Simulation summary

Ti2TaW2Mo4(100) (C2/m), 12.7 Å film
functional: r2SCAN
density of states within about 0.2 eV of the Fermi energy: 0.842 states/eV per atom

Li2CaMgCl6 (R3), Ca-site Sc, 1 in 4
functional: LDA
total magnetic moment per cell: 1 Bohr magnetons
maximum site-projected spin moment: 0.798 Bohr magnetons